According to PBEsol on HSE06 geometries, N on Si's site next to Sn on Si's site in diamond cubic Si (space group Fd-3m) (charge 0, spin 1/2, about C3v symmetry, nucleus: Si with 4 Si at 2.35 to 2.36 Å, 6.0 Å from the atom with the most spin, mean of 3 alike) (remark: the isotropic part lacks core polarization) has an isotropic ²⁹Si hyperfine coupling a of -19.2 MHz and an axial ²⁹Si hyperfine coupling b (A∥ = a + 2b) of -1.37 MHz. At the rev-vdW-DF2 level, adsorbed TiI on the silicon-terminated (210) surface of TiSi (indexed with b < c < a) (remark: this method missed its lab check) shows a formation energy (against Ti(s), HI(g) and H2(g)) of -1.48 eV. According to HSE06 hybrid DFT, phosphorus replacing silicon in alpha-quartz SiO2 (space group P3221) (charge 0, spin 1/2, about C2 symmetry, nucleus: Si with 4 O at 1.60 to 1.62 Å, 4.5 Å from the atom with the most spin, mean of 2 alike) (remark: this charge is never the stable one; the isotropic part lacks core polarization) has a principal ²⁹Si hyperfine value (smallest in size) of 0.28 MHz, a principal ²⁹Si hyperfine value (middle in size) of 0.81 MHz and a principal ²⁹Si hyperfine value (largest in size) of 0.85 MHz. According to r2SCAN meta-GGA, Si-terminated fluorite CoSi2(100) roughened by a half-monolayer strip of its own atoms between two straight steps (terrace width of about 15.0 Å, 113 Å² surface unit cell) (remark: not checked against measurements; the bare face reconstructs in this cell) has a fraction of reflected electrons that keep their in-plane wavevector of 0.29 and a fraction of electrons reflected into another band of 0.42. At the ωB97M-V/SMD//B3LYP-D4 level, the second transition state in the aqueous cleavage of the Si-O bond of Si(OH)2F-OSi(OH)3 (a cluster model of SiO2) by water (helped by NH4⁺) (3 further explicit waters, etchant at 1 mol/L, associative path; at this point: H transfer) shows a Si-O Wiberg bond order (bond to the leaving group) of 0.57, an intrinsic atomic orbital charge on the central Si of 1.94 e and an intrinsic atomic orbital charge on the leaving O of -1.04 e. At the PBEsol on r2SCAN geometries level, Be on Mo's site at the top of the slip by 1/2[1-11] on (110) in Mo (space group Im-3m) (remark: not checked against measurements) shows a segregation energy (on the site nearest the fault plane, negative if bound) of -0.508 eV. At the ωB97M-V//ωB97X-D3(BJ) level, gaseous GaMe(SMe) (name: (methanethiolato)(methyl)gallium) shows a Ga 4s share of the extra electron's orbital in the relaxed anion of 32 %, a Ga 4p share of the extra electron's orbital in the relaxed anion of 30 %, a C 2p share of the extra electron's orbital in the relaxed anion of 13 %, a S 3p share of the extra electron's orbital in the relaxed anion of 12 %, a share of the extra electron's orbital in the relaxed anion that lies outside the free atoms' occupied shells of 6 % and a root-mean-square radius of the extra electron's orbital in the relaxed anion of 2.2 Å. At the rev-vdW-DF2 level, the reaction cyclo[CH(CH2CH3)CH2CH2CH2CH2]* → cyclo[C(CH2CH3)CH2CH2CH2CH2]* + H* on Al/Co-terminated CoAl(110) (remark: not checked against measurements) shows a reaction energy (each species adsorbed separately) of 0.35 eV. According to PBE0-D3(BJ)//ωB97X-D3(BJ), the gas-phase ion-pair formation e⁻ + SiO(OH) → Si(OH)⁺ + O⁻ + e⁻ (remark: not checked against measurements) has a thermochemical threshold energy at 0 K of 10.99 eV. According to r2SCAN on HSE06 geometries, the oxygen self-interstitial in alpha-Al2O3 (space group R-3c) (charge +2, spin 1, about C1 symmetry, nucleus: O with 4 Al at 1.83 to 2.04 Å, 4.7 Å from the atom with the most spin) (remark: a lower, rearranged state exists; the ground state is unsure) has a quadrupole coupling eQVzz/h of ¹⁷O of 2.11 MHz and a net spin on the atom (in its Voronoi cell) of 0.046 electrons. At the scalar-relativistic r2SCAN level, a pair of neutral V and Lu atoms in vacuum (spin treatment: unrestricted, state: lowest found) (remark: spin-contaminated, so the true ground state's may differ) shows a net number of unpaired spins (1.3 Å apart) of 0.00, a net number of unpaired spins (1.4 Å apart) of 0.00, a net number of unpaired spins (1.5 Å apart) of 0.00, a net number of unpaired spins (1.6 Å apart) of 0.00 and a net number of unpaired spins (2 Å apart) of 4. At the r2SCAN+rVV10//rev-vdW-DF2 level, PH on the (0001) surface of ruthenium (remark: the same calculation in rev-vdW-DF2 missed its lab check) shows a formation energy (against PH3(g) and H2(g)) of -2.50 eV.